According to PBEsol, rhombohedral TaNbMoP₃ in No. 146 (remark: without LO-TO splitting) has a highest zone-center phonon frequency of 396 cm-1. According to PBEsol, orthorhombic OsAu₅ in No. 65 (remark: without LO-TO splitting) has a highest zone-center phonon frequency of 164 cm-1. At the PET-OMAD-S (machine-learned potential) level, orthorhombic GaAlB₂P₄ in No. 38 (remark: without LO-TO splitting) shows a highest zone-center phonon frequency of 659 cm-1. According to HSE03, trigonal CaNi₂LiZn₂ in No. 164 (remark: without LO-TO splitting) has a highest zone-center phonon frequency of 369 cm-1.